Computed values

| Crystal | Space group | System | Functional | Remark | Result |
|---|---|---|---|---|---|
| Te at the Σ9 (221)[1-10] symmetric tilt grain boundary in fcc Cu | - | one solute atom per 0.77 nm² | DFT (r2SCAN) | not checked against measurements | segregation energy to the free surface, referenced to a substitutional solute in bulk Cu, most favourable site on either fracture surface (negative favours segregation) -3.22 eV |
| Mg–Sc pair (neutral atoms, isolated) | - | lowest electronic state found, relative to the separate atoms | scalar-relativistic ωB97M-V | not checked against measurements | interaction energy at a separation of 2.8 Å 0.412 eV |
| Ru | #194 | freestanding 0.41-nm-thick (11-20)-oriented thin film, 3 atomic layers, 300 K, current along [0001] | DFT (r2SCAN) | not checked against measurements; magnetic here, unlike the bulk, perhaps spuriously; functionals differ widely on its moments; very sensitive to the Fermi level | width-normalised ballistic conductance for a chemical potential shift of -0.2 eV 5.42 G₀/nm; width-normalised ballistic conductance for a chemical potential shift of -0.1 eV 4.33 G₀/nm; width-normalised ballistic conductance for a chemical potential shift of +0.1 eV 5.66 G₀/nm; width-normalised ballistic conductance for a chemical potential shift of +0.2 eV 7.35 G₀/nm |
| TiAl3 | #139 | Cl_i, under 1 bar of Cl2, if no compound forms | r²SCAN+rVV10 on rescaled r²SCAN geometries | not checked against measurements | log10 of the chlorine solubility (atoms per host atom) at 100 °C -53.1; log10 of the chlorine solubility (atoms per host atom) at 400 °C -31.6; log10 of the chlorine solubility (atoms per host atom) at 800 °C -21.6 |
| reaction CuF(NH2)(g) + e⁻ → CuF⁺(g) + NH2⁻(g) + e⁻ | - | - | CCSD(T)//ωB97X-D3(BJ) | not checked against measurements | 0 K thermochemical limit for the reaction 12.38 eV |
| diamond cubic Si | Fd-3m | interstitial Nb, charge +2, spin 3/2, about Td symmetry, nucleus: Si with 4 Si at 2.35 to 2.36 Å, 6.1 Å from the atom with the most spin, mean of 24 alike | hybrid DFT (HSE06) | sensitive to the k-mesh | Voronoi atomic spin population ρ 0.007 electrons; local s-channel spin population (PAW-sphere projection) 0.001 electrons; atomic p spin population ρp (PAW sphere) 0.002 electrons |
| amorphous In-Ga-Zn oxide (In:Ga:Zn = 1:2:1) | - | Zn atom (neighbours O at 1.92, 2.04 and 2.05 Å; H at 1.61 Å; nearest metal Ga at 3.00 Å; 1.61 Å from the defect) at interstitial H (charge -1; as H on metal; nearest metals Zn at 1.6 Å, In at 2.2 Å, Ga at 2.2 Å, Ga at 3.3 Å and Zn at 3.6 Å) | HSE06 ΔSCF on r²SCAN geometries | not checked against measurements; a learned potential made the glass; usually not the lowest form at this charge; includes a lasting rearrangement of the glass; without the cell's charged background, about 0.2 eV higher per unit of positive charge | core-electron binding energy shift ΔCEBE of Zn 2p from the Zn mean in the defect-free film -0.10 eV |
| m-HfO2 | - | Mo_Hf, net spin 2 μB at charge 0 and 3 μB at charge -1 | HISS + one-dimensional multiphonon theory with HSE06 coupling | such values missed their lab check badly, and real capture can be far faster | direct nonradiative multiphonon electron capture cross section at room temperature, initial charge state 0 1.7e-16 cm² |
| diamond (C) | - | N_C–V_C complex, charge +1, atom: C with 1 N at 1.48 Å and 3 C at 1.53 to 1.55 Å, 1.5 Å from the defect | r²SCAN ΔSCF | such values missed their lab check | binding-energy shift of the C 1s photoemission peak from its position in the defect-free material 1.30 eV; initial-state term of ΔEB(C 1s) (defective minus perfect crystal) 1.28 eV; screening contribution to the C 1s binding-energy shift with respect to the pristine crystal 0.02 eV |
| isolated slab with 12 metal-atom layers built from bulk ferroelectric Pca21 Hf0.5Zr0.5O2 in the (001) orientation | - | polar axis c, Hf and Zr in alternate planes, 1×2 cell, with 1 × (O²⁻ added on the positive face and O²⁻ taken off on the negative face) per 53 Å² cell | r²SCAN on r²SCAN+rVV10 geometries | not checked against measurements; rough, as the bare film leaves this phase | total-energy difference from the pristine slab per charge pair introduced at the surfaces (negative = stabilizing) 1.514 eV |
| gas-phase reaction SiCl3OCH(CH3)2 → SiCl3OC(CH3)2 + H | - | - | a collision-limit estimate on ωB97M(2)//PBE0-D3(BJ) with Lindemann falloff | not checked against measurements | log10 of an upper bound on the rate constant in s⁻¹ at 300 °C, in 100 Pa of N2 -19.6 |
| Si3N4 on polar-face Al0.25Ga0.75N | - | Si atom (bonded to 1 H at 1.48 Å and 3 N at 1.65 to 1.78 Å; bonded to the added H; 2.1 Å into the amorphous Si3N4 from the interface at the metal face (0001) of Al0.25Ga0.75N) at interstitial H (charge -1; 0.9 Å into the amorphous Si3N4 from the interface at the metal face (0001) of Al0.25Ga0.75N) in a stack | hybrid DFT (HSE06) | one small model of the interface; a bond of the stack has broken | ground-state Si partial charge from intrinsic atomic orbitals 1.32 e |
| V_O with added F near the a-HfO2/a-InGaZn4O7 interface | - | 0.1 Å into the amorphous InGaZn4O7 from interface 2 | HISS | one site in one model; a lower structure may be missing; not checked against measurements | binding energy of F relative to a free F atom (positive if bound), Fermi level at the VBM of amorphous InGaZn4O7 2.31 eV; Eb(F) at EF = midgap of a-InGaZn4O7 (vs. free F atom, Eb > 0 means bound) 4.01 eV; energy required to remove the F atom to a free atom, with the Fermi level at the CBM of amorphous InGaZn4O7 5.71 eV |
| the gas-phase dissociative ionization e⁻ + BH3(NMe3) → BH2(NMe3)⁺ + H + 2 e⁻ | - | - | r²SCAN-D4//ωB97X-D3(BJ) | not checked against measurements | 0 K thermochemical limit for the reaction 9.47 eV |
| β-ZrF4(-111) surface | - | reaction Zr* + 4 F* + 2 SiBr4(g) → Zr vacancy + ZrF2Br2(g) + 2 SiFBr3(g) at a top Zr atom (originally bonded to 6 F), 1.80 nm² cell | ωB97M-V//r²SCAN+rVV10 | r2SCAN+rVV10 missed its lab check on which materials etch | overall reaction energy per atom removed 2.10 eV |
| ScRu6P4 | #187 | r2SCAN structure | hybrid DFT (HSE06) | - | ρ₀λ product along a (constant mean free path approximation) 50.3 ×10⁻¹⁶ Ω m²; product of bulk resistivity and electron mean free path for current along c, with constant mean free path 9.49 ×10⁻¹⁶ Ω m²; product of bulk resistivity and electron mean free path ρ0λ (constant λ, conductivity averaged over directions) 20.7 ×10⁻¹⁶ Ω m² |